Simulation summary

Compound & Symmetry & System & Theory & Remark & Result \\
\hline
InAlSb2 & R3m & (11-20) surface, 9.0 Å film & PBEsol+D3 & doubtful: it includes the strain energy of another functional's geometry & surface energy 0.66 J/m² \\
Ba2Nb2O7 & #36 & Sn substituting for Nb (Sn(Nb)) (6-fold site), 1-in-8 replacement & TASK & - & net spin moment of the cell 1.024 μB; largest spin moment on one atom 0.494 μB \\
SnPtTe2S2 & #2 & - & r²SCAN+rVV10 & - & mean electron mass 0.52 electron masses \\
ScIrGa2 & - & (110) film, ~8 Å thick, indexed on the ordered crystal's axes, outermost Sc replaced by Y & HSE06 & - & calculated band gap 0.00 eV \\
LaPdGa & #187 & - & HSE06 & - & density of states within about 0.4 eV of the Fermi level 0.613 states/eV per atom \\
TeSe2 & C2 & neutral Te interstitial, 24-atom cell & r²SCAN+D3(BJ) & - & largest shift of a host atom 1.336 Å \\
La4O & #166 & S substituting for O (S(O)), 1-in-7 replacement & HSE06 & doubtful: it includes the strain energy of another functional's geometry & substitution energy 1.17 eV \\
CsFe2SbP & Cmcm & - & AM05 & - & net moment 0.24 μB per atom \\